DFT results

B3LYP-D4/C-PCM with no outer waters predicts that [Ce(H2PO4)(H2O)8]³⁺(aq) (tricapped trigonal prismatic, singlet, ligand bound by 1 phosphoryl O, protonated at phosphoryl O ×2; ligand, in any protonation state: phosphate) has a bond length from Ce to the ligand's phosphoryl O of 2.204 Å, a shortest Ce–O(aqua) bond length of 2.453 Å and a greatest cerium–oxygen bond length to an aqua ligand of 2.524 Å. B3LYP-D4/C-PCM with no outer waters gives aqueous [Ce(H2PO4)(H2O)7]²⁺ (square antiprismatic, doublet, ligand bound by 1 phosphoryl O, protonated at phosphoryl O ×2; ligand, in any protonation state: phosphate) a bond length from Ce to the ligand's phosphoryl O of 2.389 Å, a shortest Ce–O(aqua) bond length of 2.569 Å and a greatest cerium–oxygen bond length to an aqua ligand of 2.662 Å.